Computed values

crystal	case	method	remark	result
amorphous AlHfO (atomic ratio Al:Hf:O = 25:12.5:62.5)	Nb_Al defect	hybrid DFT (HSE06)	this method failed its lab check; a learned potential made the glass	site-to-site standard deviation of the ε(+2/+1) transition level relative to the valence band maximum 0.20 eV; site-to-site standard deviation of the ε(+1/0) transition level relative to the valence band maximum 0.18 eV; site-to-site standard deviation of the ε(0/-1) transition level relative to the valence band maximum 0.23 eV
amorphous YO (atomic ratio Y:O = 40:60)	C_Y defect	hybrid DFT (HSE06)	this method failed its lab check; a learned potential made the glass	site-to-site standard deviation of the ε(+1/0) transition level relative to the valence band maximum 0.45 eV; site-to-site standard deviation of the ε(0/-1) transition level relative to the valence band maximum 0.37 eV; site-to-site standard deviation of the ε(+1/-1) transition level relative to the valence band maximum 0.14 eV
amorphous AlO (atomic ratio Al:O = 40:60)	Ni_i defect	hybrid DFT (HSE06)	this method failed its lab check; a learned potential made the glass; often metastable	site-to-site standard deviation of the ε(+3/+2) transition level relative to the valence band maximum 0.29 eV
amorphous InGaZnO (atomic ratio In:Ga:Zn:O = 14.3:14.3:14.3:57.1)	Ir_Ga defect	hybrid DFT (HSE06)	this method failed its lab check; a learned potential made the glass	site-to-site standard deviation of the ε(+2/+1) transition level relative to the valence band maximum 0.23 eV; site-to-site standard deviation of the ε(+1/0) transition level relative to the valence band maximum 0.05 eV